DFT results

Q: What does r2SCAN meta-GGA give for Fe1 La2 Mn1 Si2 (P-4m2, #115)?
A: The V/N is 21.4 Å^3/atom.

Task: estimate the r2SCAN+rVV10 result for C3 O1 Ta6 (R-3m, #166).
Answer: net magnetization 0.00 μ_B/atom

Task: estimate the r2SCAN meta-GGA result for barium hexafluoroplatinate(IV) (BaPtF6) (R-3, #148).
Answer: net magnetization 0.00 μ_B/atom

Task: estimate the r2SCAN+rVV10 result for Br4 Lu2 Ra1 Se2 (P21/m, #11).
Answer: D_calc 5.99 g/cm^3, energy above the convex hull of competing phases 88 meV per atom and cohesive energy (E_coh) 4.60 eV per atom

Task: estimate the the learned potential PET-OMATPES, at its own relaxed structure and not DFT's result for Co1 F1 I5 Zr1 (Pma2, #28).
Answer: MLFF-relaxed volume 46.75 Å^3/atom, formation energy after relaxation with a machine-learned potential only -1.175 eV per atom and MLIP E_hull (MLIP-relaxed structure) 79 meV per atom

Task: estimate the r2SCAN meta-GGA result for Mn3 O6 Sr1 (P-31m, #162).
Answer: formation energy from the elements -2.25 eV per atom

Q: What does G₀W₀@r2SCAN give for YH2Cl (R-3m)?
A: The computed smallest vertical QP gap minus fundamental QP gap (G₀W₀ without e–h interaction) is 0.18 eV.

Q: What does r2SCAN meta-GGA give for GdFeB2 (Pnma)?
A: The net magnetization is 1.49 μ_B/atom.

Q: What does r2SCAN meta-GGA give for B1 C5 La1 (I41md, #109)?
A: The V/N is 10.6 Å^3/atom.

Q: What does r2SCAN+rVV10 give for double perovskite Cs2CuSbCl6?
A: The net magnetization is 0.00 μ_B/atom.

Task: estimate the r2SCAN meta-GGA result for zinc tin nitride (ZnSnN2) (Pm, #6).
Answer: computed bandgap 0.42 eV

Task: estimate the r2SCAN+U ΔSCF, scaled to measurement result for CaBeF4 (I41/a).
Answer: predicted lowest 4f → 5d excitation energy of Eu²⁺ 3.30 eV

Q: What does r2SCAN+U give for Fe1 Mn3 O4 (P222, #16)?
A: The D_calc is 4.56 g/cm^3 and the energy above the convex hull of competing phases is 34 meV per atom.

Task: estimate the r2SCAN+rVV10 result for K1 Ni3 Pb1 S2 (R-3m, #166) (remark: the magnetic order is undecided).
Answer: net magnetization 0.14 μ_B/atom

Q: What does r2SCAN+U+rVV10 give for Cl6 Mn2 Ni1 (Pnnm, #58)?
A: The net magnetization is 0.00 μ_B/atom.

Task: estimate the r2SCAN+rVV10 result for barium chloroiodide (BaICl) (Pnma, #62).
Answer: formation energy from the elements -2.62 eV per atom